Calculated properties

Q: What does RPBE give for Ti at the Σ9 (221)[1-10] symmetric tilt grain boundary in fcc Ir (with 1.13 solute atoms per square nanometre) (remark: the same calculation in r2SCAN missed its lab check)?
A: The segregation energy at the most stable site, relative to the most stable site in bulk Ir (negative = bound) is -0.21 eV.